First-principles data

low-cristobalite SiO2(101) (single-silanol coverage: 4.9 nm⁻²), band of the O-H stretch of OH bonded to Si (one mode per cell) at the reacting site after the step O-H* + SiMe3(OMe) → O-SiMe2(OMe)* + CH4, cell area 1.6 nm² by rev-vdW-DF2 (remark: not checked against measurements; the product may have lower forms) -> out-of-plane IR intensity per cell 1.6 km/mol